First-principles data

Crystal	Space group	Method	Calculated VBM–CBM gap [eV]
tetragonal Cl<sub>2</sub>ORb<sub>4</sub>	I4/mmm	HSE	1.6